Simulation summary

Formula; Space group; Theory; Shear modulus [GPa]; Young's modulus [GPa]
LaCuSbO; P4/nmm; r²SCAN; 26; 69
SrLaFeSnO6; Pc; r2SCAN+U; 81; 209